HSE06 + SOC gives conduction electrons in AlInCaF6 (P312, no. 149) an absolute Seebeck coefficient S(T = 300 K) at doping level N = 1e+18 cm⁻³ of -584 uV/K, an absolute Seebeck coefficient S(T = 300 K) at doping level N = 1e+19 cm⁻³ of -387 uV/K, an absolute Seebeck coefficient S(T = 300 K) at doping level N = 1e+20 cm⁻³ of -198 uV/K and an absolute Seebeck coefficient S(T = 300 K) at doping level N = 1e+21 cm⁻³ of -59 uV/K.
r2SCAN+U+rVV10 predicts that Co2TeO3Cl2 (P21/m, no. 11) (remark: without LO-TO splitting) has an ω_max(Γ) of 769 1/cm.
r2SCAN + SOC predicts that conduction electrons in YCl3 (yttrium(III) chloride) (C2/m, no. 12) has a highest power factor normalised by the relaxation time at room temperature of 16 ×10¹⁰ W/(m K² s), a highest power factor normalised by the relaxation time at 600 K of 30 ×10¹⁰ W/(m K² s) and a highest power factor normalised by the relaxation time at 900 K of 38 ×10¹⁰ W/(m K² s).
r2SCAN+rVV10 predicts that AcHICl (R3m, no. 160) (temp. 600 K) has an intragranular κ_lat along the a axis (grain size 100 nm) of 2.0 W/mK, a κL ∥ b (within one 100 nm grain) of 2.0 W/mK and a c-axis κph within one 100 nm crystallite of 0.28 W/mK.